With PBE0-D3(BJ) on r2SCAN+rVV10 geometries, we obtain for the reaction Al-O + NH3 → Al-NH2 + H-O of one molecule with one Al-O bond in a-HfAl2O5 (one bond chosen as representative, 1.82 Å long, coordination 5 O at the attacked Al and 3 Al at the leaving O, angles to the bond at that O 98° and 132°) (remark: barely checked against measurements; a learned potential made the glass; other bonds change too; probably about 0.2 eV too low, to judge by coupled cluster on molecules; the search is unsure in glasses with a metal; the attacked bond doesn't fully break) a reaction barrier measured from the free molecule and the empty glass of 2.77 eV.

With optB88-vdW//r2SCAN+rVV10, we obtain for the reaction O-[C5H13O2Si]* + RuCp2 → O-Ru(C5H5)* + [C5H13O2Si]C5H5 (RuCp2 = bis(cyclopentadienyl)ruthenium) at a full inhibitor layer of trimethoxy(propyl)silane (bound by Si(nPr)(OMe)3 + H* → SiC5H13O2* + CH4O; 2.8 per nm²), less one molecule per cell, on a-SiO2 (4.1 OH/nm²) (supercell area of 1.45 nm²) (remark: not checked against measurements; a higher saddle may lie on the way; from a constrained structure, not a true saddle; one patch of a glass that a learned potential made; the slab has a lower form) an apparent activation energy relative to the separated reactants of 2.81 eV and a surface reaction barrier starting from the adsorbed state of 3.78 eV.

Calculations on the reaction O-[C6H11]* + Ru(EtCp)2 → O-Ru(EtCp)* + [C6H11]EtCp* (Ru(EtCp)2 = bis(ethylcyclopentadienyl)ruthenium) at a full inhibitor layer of 3-hexyne (bound by hexyne + H* → C6H11*; 3.0 per nm²) on hydroxylated m-ZrO2(-111) slab carrying 4.5 bridging OH per nm² (supercell area of 1.33 nm²) with rev-vdW-DF2//r2SCAN+rVV10 (remark: not checked against measurements; from a constrained structure, not a true saddle) yield an apparent activation energy relative to the separated reactants of 7.44 eV and a surface reaction barrier starting from the adsorbed state of 8.08 eV.

With rev-vdW-DF2//r2SCAN+rVV10, we obtain for the reaction CoCp(CO)2 → Co(C5H5)(CO)* + CO* (CoCp(CO)2 = dicarbonyl(cyclopentadienyl)cobalt) at a full inhibitor layer of butanethiol (bound by BuSH → C4H9S* + ½ H2; 5.7 per nm²), less one molecule per cell, on bare Ru(0001) (1.57 nm² cell) (remark: not checked against measurements; its electronic state is in doubt; the inhibitors move aside, over an unknown barrier; the top may be a constrained point on the way into the layer) an apparent activation energy relative to the separated reactants of 0.94 eV.

With r2SCAN+rVV10, we obtain for the reaction N-H* + Ta(NtBu)(NMe2)3 → N-Ta(NHtBu)(NMe2)3* (Ta(NtBu)(NMe2)3 = (tert-butylimido)tris(dimethylamido)tantalum) on amorphous Si3N4 with 4.3 NH2 and 4.3 NH per nm² (1.16 nm² cell) (remark: this method missed its lab check on barriers; its edge-sharing tetrahedra may be unusually reactive; one patch of a glass that a learned potential made; the slab has a lower form) an apparent activation energy relative to the separated reactants of -0.45 eV.

Calculations on the reaction [C5H9O2]* + HfCp(NMe2)3 → NMe2* + [C5H9O2]Hf(C5H5)(NMe2)2* (HfCp(NMe2)3 = (cyclopentadienyl)tris(dimethylamido)hafnium) at a full inhibitor layer of pivalic acid (bound by tBuCOOH → C5H9O2* + ½ H2; 3.4 per nm²), less one molecule per cell, on clean Cu(111) surface (supercell area of 1.48 nm²) with rev-vdW-DF2//r2SCAN+rVV10 (remark: not checked against measurements; a lower path may exist) yield an apparent activation energy relative to the separated reactants of 0.87 eV and a surface reaction barrier starting from the adsorbed state of 1.80 eV.

Calculations on the reaction [C4H9O3P]H* + Hf(MeCp)2Me(OMe) → [C4H9O3P]Hf(MeCp)2(OMe)* + CH4 (Hf(MeCp)2Me(OMe) = methoxo(methyl)bis(methylcyclopentadienyl)hafnium) at a full inhibitor layer of butylphosphonic acid (bound by BuPO3H2 + OH* → PC4H10O3* + H2O; 3.3 per nm²), less one molecule per cell, on amorphous HfO2 with 6.7 OH per nm² (1.19 nm² cell) with HSE06-D3(BJ)//r2SCAN+rVV10 (remark: not checked against measurements; an unconfirmed saddle; one patch of a glass that a learned potential made) yield an apparent activation energy relative to the separated reactants of -0.08 eV and a surface reaction barrier starting from the adsorbed state of 1.20 eV.

With rev-vdW-DF2//r2SCAN+rVV10, we obtain for the reaction O-H* + MoO2Cl2 → O-MoO2Cl* + HCl at a full inhibitor layer of bis(dimethylamino)dimethylsilane (bound by SiMe2(NMe2)2 + H* → SiC4H12N* + C2H7N; 2.0 per nm²) on a-TiO2 (4.1 OH/nm²) (supercell area of 1.46 nm²) (remark: not checked against measurements; one patch of a glass that a learned potential made) an apparent activation energy relative to the separated reactants of 0.21 eV, a surface reaction barrier starting from the adsorbed state of 1.10 eV, a change in transition-state energy on inhibition, inhibited minus uninhibited, most favourable site on each surface of 0.83 eV, a ΔE, separated reactants → adsorbed products of -0.23 eV and a reaction energy between isolated reactants and isolated products of 0.05 eV.

With r2SCAN+rVV10, we obtain for the reaction Mo(cht)(CO)3 → Mo(cht)(CO)2* + CO* (Mo(cht)(CO)3 = tricarbonyl(cycloheptatriene)molybdenum) on clean (100) surface of TiN (supercell area of 1.16 nm²) (remark: this method missed its lab check on barriers) an apparent activation energy relative to the separated reactants of -1.06 eV.

With optB88-vdW//r2SCAN+rVV10, we obtain for the reaction Hf(OtBu)4 → C16H35HfO4* + H* (by C-H scission; Hf(OtBu)4 = tetrakis(tert-butoxo)hafnium) at a full inhibitor layer of pyridine (bound by pyridine → C5H4N* + ½ H2; 4.7 per nm²), less one molecule per cell, on clean W(110) surface (supercell area of 1.48 nm²) (remark: not checked against measurements; the inhibitors move aside, over an unknown barrier) an apparent activation energy relative to the separated reactants of 0.18 eV, a surface reaction barrier starting from the adsorbed state of 1.55 eV, a change in transition-state energy on inhibition, inhibited minus uninhibited, most favourable site on each surface of 2.54 eV and a ΔE, separated reactants → adsorbed products of -0.19 eV.

With rev-vdW-DF2//r2SCAN+rVV10, we obtain for the reaction [C2H5O]* + Mo(PhEt)2 → [C2H5O]Mo(PhEt)* + PhEt (Mo(PhEt)2 = bis(ethylbenzene)molybdenum) at a full inhibitor layer of ethanol (bound by EtOH + OH* → C2H5O* + H2O; 5.4 per nm²), less one molecule per cell, on a-Al2O3 (7.2 OH/nm²) (supercell area of 1.11 nm²) (remark: not checked against measurements; from a constrained structure, not a true saddle; one patch of a glass that a learned potential made; the slab has a lower form; the top may be a constrained point on the way into the layer) an apparent activation energy relative to the separated reactants of 2.35 eV.

Calculations on the reaction Si-CH3 + H2 → Si-H + CH4 of one molecule with one Si-CH3 bond in organosilicate glass (SiCOH) with CH3/Si = 1 (Si22C22O33H66 model) (one bond chosen for a low TS, 1.86 Å long, coordination 2 O + 2 C at the attacked Si and 3 H + 1 Si at the leaving C, angles to the bond at that C 110°, 111°, 112°) with r2SCAN+rVV10 (remark: barely checked against measurements; the glass is a bond-switching model; other bonds change too; probably about 0.2 eV too low, to judge by coupled cluster on molecules) yield a reaction barrier measured from the free molecule and the empty glass of 2.77 eV and an E_TS − E(lowest state of the molecule beside the bond) of 2.84 eV.